the reaction Si2H6* → SiH3SiH2* + H* on Si-terminated tetragonal MoSi2(112) precovered with 8.1 Cl per nm² (1.24 nm² cell) was studied in rev-vdW-DF2 (remark: the layer has a lower arrangement that the search missed; the saddle has no imaginary mode on a rigid slab; the surface itself rearranges; the layer rearranges into a higher form than its reference, and a lower one may exist; may include a further rebuilding of the surface), where its r(Si···H) of the scissile bond in the transition structure equals 1.68 angstrom, its total net Bader charge of the adsorbed species in the TS geometry equals 0.02 e and its zero-point energy correction to the forward activation energy equals -0.02 eV.